Simulation summary

Q: What does HSE06 give for Ta on Al's site in wurtzite AlN (P63mc) (charge -1, spin 3/2, about Cs symmetry, nucleus: N with 4 Al at 1.85 to 1.91 Å, 3.53 Å from the atom with the most spin) (remark: sensitive to the k-mesh)?
A: The ¹⁴N Fermi contact hyperfine constant is 12.1 MHz, the dipolar hyperfine coupling T of ¹⁴N (A∥ = A_iso + 2T) is 0.90 MHz, the e²Qq/h (¹⁴N) is -0.28 MHz, the asymmetry of the EFG tensor is 0.20, the local spin population from Voronoi analysis is 0.076 electrons and the local s-channel spin population (PAW-sphere projection) is 0.012 electrons.

Q: What does LAK on r²SCAN geometries give for an O atom (bonded to 3 In and 1 Zn; 3.31 Å from the defect) at interstitial H (charge -1; as H on metal; nearest metals In at 1.9 Å, In at 2.2 Å, In at 2.7 Å, In at 2.8 Å and Ga at 2.9 Å) in amorphous In-Ga-Zn oxide (In:Ga:Zn = 3:2:1) (remark: such values missed their lab check; a learned potential made the glass; usually not the lowest form at this charge)?
A: The ¹⁷O NMR quadrupolar coupling parameter C_Q is -1.82 MHz.

Q: What does RPBE//rev-vdW-DF2 give for TiCpCl3 adsorbed on Si-terminated C54-TiSi2(111) precovered with 3.3 (Cp) per nm² (1.82 nm² cell) (remark: the same calculation in rev-vdW-DF2 missed its lab check on clean surfaces; the clean surface's cell may differ in width)?
A: The adsorption energy difference from the bare surface (positive if weaker) is 0.45 eV.

Task: estimate the PBEsol on HSE06 geometries result for Zr on Si's site next to Zr on Si's site in α-quartz SiO2 (P3221) (charge -1, spin 1/2, about C1 symmetry, nucleus: O with 2 Si at 1.61 to 1.62 Å, 3.58 Å from the atom with the most spin) (remark: a lower, rearranged state exists).
Answer: ¹⁷O isotropic hyperfine coupling constant -15.7 MHz, anisotropic ¹⁷O hyperfine coupling constant b (A∥ = a + 2b) -0.80 MHz, ¹⁷O C_Q -4.96 MHz and local spin population from Voronoi analysis 0.023 electrons

Task: estimate the PBEsol result for the band of the antisymmetric N-C stretch of CH3 bonded to N (mixed with the rock of CH3 bonded to N; one mode per cell) at the reacting site before the step NMe2* → NMe* + CH3* (earlier: NMe2 is adsorbed alone) on bare molybdenum (110) substrate (1.1 nm² supercell) (remark: not checked against measurements).
Answer: IR intensity per cell with the field normal to the surface 0.0 km/mol

Q: What does r²SCAN+rVV10 give for the reaction Si-O + H2S → Si-SH + H-O of one molecule with one Si-O bond in carbon-bridged OSG (SiCOH) with bridging CH2:O = 1:3 (model Si32C16O48H32) (at one typical 1.63 Å bond of the attacked SiO4 unit, leaving O shared by 2 Si with a bond angle of 144°, transition-state values) (remark: the glass is a bond-switching model)?
A: The imaginary frequency (rest of the glass fixed) is 102 cm-1, the Si(attacked)–O(leaving) distance is 2.04 Å, the Si–S_mol distance at the attacked Si is 2.32 Å, the interatomic distance between the reacting molecule's S and the migrating H is 2.22 Å and the distance between the leaving-group oxygen and the transferring hydrogen is 0.98 Å.

Task: estimate the optB88-vdW//rev-vdW-DF2 result for the reaction N2H4* → 2 NH2* on Ir(111) precovered with 2.9 CH2CHCH2 per nm² (1.03 nm² cell) (remark: the same calculation in rev-vdW-DF2 missed its lab check on clean surfaces' barriers; the layer rearranges into a higher form than its reference, and a lower one may exist; any barrier to entering the layer is left out).
Answer: transition-state energy referenced to the vapour-phase reactant -0.84 eV

Task: estimate the HSE06 ΔSCF on r²SCAN+rVV10 geometries result for a C atom (in a molecule with no bond to the surface; bonded to 3 H and C; one of 2 alike) of intact adsorbed Hf(MeCp)2Me(OMe) on β-Si3N4(0001) with 6.0 NH2 and 6.0 NH per nm² (coverage 0.67 per nm²) (remark: not checked against measurements).
Answer: core-level C 1s binding-energy shift (relative to C bonded to 3 H and C in gaseous Hf(MeCp)2Me(OMe)) -1.33 eV

Task: estimate the HSE06 result for W_Si in zinc-blende Ge0.5Si0.5 (ordered model, q = -1, S = 1/2) (remark: from a small supercell, whose images affect the defect strongly; the force constants are rough).
Answer: smallest eigenvalue of the on-site force-constant matrix of W 17.6 eV/Å², intermediate principal on-site spring constant k_mid of tungsten 19.8 eV/Å² and largest eigenvalue of the on-site force-constant matrix of W 19.8 eV/Å²

Q: What does r²SCAN+rVV10 give for a substrate-free HfO2 film 6 cation layers thick, cut parallel to the (-111) plane of the monoclinic P21/c crystal (clean surfaces, 2 Y substituting for Hf and 1 O vacancy per 44 Å² cell, dopants in the subsurface (second) cation layer) (remark: this method missed its lab check; includes a move of the O vacancy to the surface)?
A: The ΔE_seg of Y from the middle of the slab (favorable if < 0) is -0.535 eV per Y.

Task: estimate the r²SCAN result for an In atom (bonded to 7 O; to 6 O without the defect; 3.88 Å from the defect) at an O vacancy (charge +2; the missing O was bonded to 3 In and 1 Zn; nearest metals In at 2.1 Å, In at 2.4 Å, In at 2.7 Å, Zn at 2.8 Å and Zn at 3.4 Å) in amorphous oxide with a metal composition of In:Ga:Zn = 2:1:3 (remark: such values missed their lab check, which had only other elements; a learned potential made the glass; includes a lasting rearrangement of the glass).
Answer: QCC C_Q for In-115 -181 MHz and asymmetry η_Q of the quadrupole coupling tensor 0.89

Task: estimate the transition-state theory on RPBE with r²SCAN+rVV10's prefactor result for a single Bi atom adsorbed on clean orthorhombic NiSi(010) (Pnma axes, b shortest) (remark: the same calculation in r2SCAN+rVV10 missed its lab check on barriers; the thin slab distorts; the surface is metastable, as it has a lower form).
Answer: surface-diffusion hop rate per path, second-lowest-barrier direction, 25 °C 27 s⁻¹, surface-diffusion hop rate per path, second-lowest-barrier direction, 100 °C 3900 s⁻¹, surface-diffusion hop rate per path, second-lowest-barrier direction, 250 °C 1.1e+06 s⁻¹ and surface-diffusion hop rate per path, second-lowest-barrier direction, 400 °C 2.6e+07 s⁻¹

Task: estimate the PBE0-D3(BJ)/SMD//B3LYP-D4 with no outer waters result for [Mo(H2O)6]³⁺ + C2H3O2⁻ ⇌ [Mo(C2H3O2)(H2O)5]²⁺ + H2O in water (ligand, in any protonation state: acetate) (remark: the same calculation in ωB97M-V/SMD missed its lab check; the method's mean absolute error on like measurements is 10.0 log units).
Answer: log10 of the stability constant at 25 °C 14.7

Q: What does r²SCAN+rVV10 with HSE06 band edges give for Au_Ga in gallium(III) antimonide (GaSb)?
A: The most positive stable charge state is 0.00 e and the minimum stable charge state is -2 e.

Task: estimate the r²SCAN result for substitutional nitrogen (N_O) near the interface in an amorphous Al2O3-on-In3GaZn2O8 stack, both layers amorphous (d = 2.4 Å from interface 1 into a-In3GaZn2O8, first shell 2 Ga / 1 Zn) (remark: one site in one model; shallow levels aren't counted; includes a wider rearrangement of the stack; a more oxidized form may be more stable; its depth differs with its charge).
Answer: stable defect charge at E_F − E_V = 0, with E_V that of a-In3GaZn2O8 5 e and q(E_F = E_CBM), a-In3GaZn2O8 0.00 e

Task: estimate the rev-vdW-DF2 result for inward N diffusion at the tetragonal MoSi2(110) surface with Mo/Si termination (9.3 N/nm² adlayer (5/cell), weakest-bound atom, subsurface ≤ 2.15 Å deep → 2.15–4.3 Å deep, most stable site of each range, rest on the surface) (remark: not checked against measurements; the layer reconstructs the surface, and other reconstructions may be lower; a whole plane shifted sideways, so it may depend on the slab's size).
Answer: ZPE-uncorrected overall barrier 3.57 eV, ΔE_ZPE (transition state minus initial state) -0.03 eV and kinetic prefactor (300 °C) 9.3e+12 s⁻¹

Q: What does HSE06 give for Al on Ga's site next to a vacancy of N in wurtzite GaN (P63mc) (net spin 0 μB at charge +3 and 1 μB at charge +2) (remark: one charge is never the lowest (negative U); the pair isn't bound at some charges; such barriers missed their lab check, and real ones can be far lower)?
A: The Marcus barrier for conduction-band electron capture by the +3 charge state is 0.66 eV, the classical h⁺ capture barrier (CCD curve crossing, q_initial = +2) is 0.03 eV and the activation barrier for capture of a hole at charge +2, Marcus model is 0.03 eV.

Q: What does ωB97X-D3(BJ) give for the transition state for the gas-phase ligand-exchange reaction GeH4 + BCl3 → GeH3Cl + BHCl2 (singlet-state reaction)?
A: The incipient B–H bond distance is 1.26 Å and the Mayer bond order between the bond-forming B and H atoms is 0.60.

Q: What does B3LYP-D4/C-PCM give for the second saddle point along the reaction path for W–O bond rupture by HF in water-solvated WO2(OH)-OWO2OH (cluster model for WO3) (3 further explicit waters, etchant at 1 mol/L, a path on which the metal first binds the new group; at this point: H transfer)?
A: The W–O distance to the leaving group is 1.904 Å and the magnitude of the imaginary frequency ν‡ is 643 cm-1.

Q: What does G0W0@ωB97X-D3(BJ)//ωB97X-D3(BJ) give for gaseous V(tBu)Cl3 (name: (tert-butyl)trichlorovanadium) (remark: not checked against measurements)?
A: The electron binding energy of occupied level 7, numbered downward from the highest with degenerate levels taken together is 12.0 eV, the electron binding energy of occupied level 8, numbered downward from the highest with degenerate levels taken together is 12.2 eV, the electron binding energy of occupied level 9, numbered downward from the highest with degenerate levels taken together is 12.5 eV, the electron binding energy of occupied level 10, numbered downward from the highest with degenerate levels taken together is 12.6 eV, the electron binding energy of occupied level 11, numbered downward from the highest with degenerate levels taken together is 12.9 eV and the electron binding energy of occupied level 12, numbered downward from the highest with degenerate levels taken together is 13.0 eV.

Task: estimate the r²SCAN result for In2O3 (Ia-3) with Se on 4.17% of the O sites (1.9×10²¹ cm⁻³) (periodic array of neutral dopants, at the undoped r2SCAN lattice, no spin-orbit coupling) (remark: not checked against measurements).
Answer: calculated mean energy of the lowest impurity band in the gap above the valence band edge 0.32 eV, calculated bottom of the lowest impurity band in the gap, above the valence band edge 0.14 eV, calculated lowest gap impurity band, upper edge above the VBM 0.48 eV, filling of the lowest impurity band in the gap 100 %, Se weight of the lowest impurity band in the band gap 25 % and fraction on the neighbours of Se of the lowest impurity band in the gap 9 %

Task: estimate the r²SCAN on r²SCAN+rVV10 geometries result for a Mg atom (in C5H5Mg; bonded to 5 C, and to 3 O of the surface) of the adsorbed product of the step O-H* + MgCp2 → O-Mg(C5H5)* + CpH on hydroxylated β-Ga2O3(010), with 5.8 terminal OH and 5.8 bridging OH per nm² (coverage 0.73 per nm²) (remark: the product may have lower forms).
Answer: Mg Bader charge (ground state) 1.68 e, Q_Bader of Mg (final state, incl. core-hole charge) 2.25 e and Bader electrons gained by the adsorbate upon core-hole creation (overestimates the charge transfer) 0.22

Task: estimate the r²SCAN+rVV10 result for a C atom (in a molecule with no bond to the surface; bonded to H, 2 C and Ru; one of 8 alike) of intact adsorbed Ru(EtCp)2 on bare MgO(100) (coverage 0.71 per nm²).
Answer: carbon–hydrogen bond length 1.08 Å, bond length d(C-C) 1.43 Å, carbon–ruthenium bond length 2.17 Å and vertical position with respect to the top non-H surface atom prior to adsorption 5.4 Å

Task: estimate the optB88-vdW//rev-vdW-DF2 result for the reaction Co(tmeda)Cl2* → Co(tmeda)Cl* + Cl* on Si-terminated CoSi2(111) precovered with 8.1 H per nm² (1.49 nm² cell, tmeda: tetramethylethylenediamine) (remark: the same calculation in rev-vdW-DF2 missed its lab check on clean surfaces' barriers; the layer has a lower arrangement that the search missed; the barrier may be far too high, as the path may not begin at the reactant's lowest pose; the barrier may be far too high, as the top wasn't joined to the reactant; no saddle, as the path falls straight to the products).
Answer: energy of the highest point on the proposed path relative to the gas-phase reactant -2.41 eV

Q: What does r²SCAN give for Pd dopant at the fcc-Cu Σ7(111) twist GB (solute at its minimum-energy site, area per solute 1.16 nm²)?
A: The r_min(Pd–Cu) measured from the solute is 2.41 Å, the net Bader charge of the Pd solute is -0.38 e and the Voronoi cell volume of the Pd solute is 12.7 Å³.

Task: estimate the HSE06 result for Ge on Si's site near the interface of HfO2/SiO2 on Si(001) (1.2 Å into the amorphous SiO2 from interface 2, the first interface of SiO2 with HfO2, at a site bonded to 4 O) (remark: one site in one model; includes a wider rearrangement of the stack; this method missed its lab check; includes rebonding).
Answer: ΔQ between the relaxed geometries of charge states 0 and -2 16.4 amu^½ Å

Q: What does RPBE//r²SCAN+rVV10 give for the reaction Ni* + 2 F* + 2 Si(CH3)3(OCH3)(g) → Ni vacancy + Ni(OCH3)2(g) + 2 SiF(CH3)3(g) at a top Ni atom (originally bonded to 5 F) on NiF2(110) facet (surface unit cell of 1.20 nm²) (remark: r2SCAN+rVV10 missed its lab check on which materials etch)?
A: The overall reaction energy per removed atom is 1.63 eV.

Q: What does r²SCAN on HSE06 geometries give for the (S_O–Zr_Hf) defect complex in monoclinic hafnium(IV) oxide (P21/c, monoclinic) (charge +1, spin 1/2, on the O site with 3 Hf at a mean 2.08 Å, about C1 symmetry, nucleus: Zr with 6 O at 2.04 to 2.23 Å and 1 S at 2.89 Å, part of the defect, 2.89 Å from the atom with the most spin) (remark: this charge is never the stable one)?
A: The ⁹¹Zr nuclear quadrupole coupling constant (NQCC) is -50.0 MHz and the local spin population from Voronoi analysis is 0.023 electrons.

Task: estimate the r²SCAN result for the (Hf_La–Si_La) defect complex in hexagonal lanthanum sesquioxide (charge +2, at a 4-fold site of O, C1 but nearly Cs symmetry, local vibrational mode: the 3rd highest of 4 found about its light atoms, mainly a stretch of O-Si).
Answer: fractional contribution to the kinetic energy of the mode from one oxygen atom located 1.68 Å from the defect silicon 0.68, fractional contribution of the defect's silicon atom to the kinetic energy of the mode 0.17, proportion of the vibrational mode's kinetic energy carried by an O neighbour 1.66 Å away from the Si of the defect (greater share of 2 such neighbours) 0.06, fractional contribution to the kinetic energy of the mode from one oxygen atom located 1.64 Å from the defect silicon 0.05 and fractional contribution to the mode's kinetic energy from the smaller contributor of 2 oxygen atoms 1.66 Å from the defect's silicon 0.02

Q: What does r²SCAN on HSE06 geometries give for the (F_O–F_O) defect complex in ordered Hf0.5Zr0.5O2 (Pc, monoclinic) (polar orthorhombic phase, Hf and Zr in alternate (001) planes, charge +1, spin 1/2, on the O site with 1 Hf and 2 Zr at a mean 2.11 Å and the O site with 2 Hf and 1 Zr at a mean 2.11 Å, about C1 symmetry, nucleus: Zr with 7 O at 2.06 to 2.26 Å, 3.42 Å from the atom with the most spin) (remark: not checked against measurements; this charge is never the stable one)?
A: The ⁹¹Zr nuclear quadrupole coupling constant (NQCC) is -21.5 MHz.

Q: What does PBEsol give for the band of the bend of OH bonded to Mo and Si (the lower in wavenumber of 2 such; one mode per cell) at the reacting site after the step O-H* + MoO2Cl2 → O-MoO2Cl* + HCl on (0001)-oriented SiC (4H polytype) with one OH bonded to each uppermost silicon atom (1.0 nm² supercell) (remark: not checked against measurements; an idealized termination; the product may have lower forms)?
A: The IR intensity per cell with the field normal to the surface is 23 km/mol.

Task: estimate the PBEsol (partly with r²SCAN force constants) + T-matrix and Boltzmann transport result for Si_O in bixbyite diindium trioxide (q = +4, Si relaxed into a vacancy–Si_i-like complex, phonon–electron scattering omitted, n_def = 1 × 10^20 cm^-3) (remark: the same calculation in r2SCAN missed its lab check on dopants that give free carriers; the defect's scattering is probably a little low).
Answer: average phonon-defect scattering rate at 0.5 THz 1.7 ns⁻¹, average phonon-defect scattering rate at 1 THz 45 ns⁻¹, average phonon-defect scattering rate at 1.5 THz 310 ns⁻¹, average phonon-defect scattering rate at 2 THz 240 ns⁻¹, average phonon-defect scattering rate at 3 THz 200 ns⁻¹ and average phonon-defect scattering rate at 4 THz 170 ns⁻¹